DFT results

hydroxylated (-111) surface of monoclinic HfO2 with 2.3 terminal and 2.3 bridging OH groups per nm², surface Hf atom (bonded to H and 6 O; 2.1 Å below the adsorbate-free surface's top heavy atom) beside intact adsorbed AlHMe2, θ = 0.76 nm⁻²
functional: PBEsol ΔSCF on r²SCAN+rVV10 geometries
remark: its lab check passed, but had no case like this; its calibration, in a metal, may not carry over; a bond of the surface opens; less sure for a transition metal in a compound
BE(Hf 4f7/2) relative to E_vac of the surface prior to adsorption (single-line experimental calibration): 20.96 eV

amorphous SiO2 surface at a coverage of 4.1 F atoms per nm², Hf atom (bonded to 4 N, and to O of the surface) of intact adsorbed Hf(NEtMe)4, θ = 0.69 nm⁻²
functional: HSE06 ΔSCF on r²SCAN+rVV10 geometries
remark: its lab check passed, but had no case like this; one small patch, and a learned potential made the glass; the surface is metastable, as it has a lower form; its calibration, in a metal, may not carry over; less sure for a transition metal in a compound
BE(Hf 4f7/2) relative to E_vac of the surface prior to adsorption (single-line experimental calibration): 21.25 eV

clean β-Ga2O3(010) surface, Hf atom (in C6H18HfN3; bonded to 3 N, and to 2 O of the surface) of the adsorbed product of the step Hf(NMe2)4 → Hf(NMe2)3* + NMe2*, θ = 0.73 nm⁻²
functional: PBEsol ΔSCF on r²SCAN+rVV10 geometries
remark: its lab check passed, but had no case like this; the surface is metastable, as it has a lower form; its calibration, in a metal, may not carry over; the product may have lower forms; less sure for a transition metal in a compound
BE(Hf 4f7/2) relative to E_vac of the surface prior to adsorption (single-line experimental calibration): 21.60 eV

hydroxylated monoclinic ZrO2(001), with 7.5 bridging OH per nm², Hf atom (in C6H18HfN3; bonded to 3 N, and to 3 O of the surface) of the adsorbed product of the step O-H* + Hf(NMe2)4 → O-Hf(NMe2)3* + HNMe2, coverage 0.93 per nm²
functional: HSE06 ΔSCF on r²SCAN+rVV10 geometries
remark: its lab check passed, but had no case like this; its calibration, in a metal, may not carry over; the product may have lower forms; less sure for a transition metal in a compound
BE(Hf 4f7/2) relative to E_vac of the surface prior to adsorption (single-line experimental calibration): 20.41 eV

β-Si3N4(0001) with 6.0 F and 6.0 NH per nm², Hf atom (bonded to 4 Br, and to F of the surface) of intact adsorbed HfBr4, θ = 0.67 nm⁻²
functional: HSE06 ΔSCF on r²SCAN+rVV10 geometries
remark: its lab check passed, but had no case like this; its calibration, in a metal, may not carry over; less sure for a transition metal in a compound
BE(Hf 4f7/2) relative to E_vac of the surface prior to adsorption (single-line experimental calibration): 22.88 eV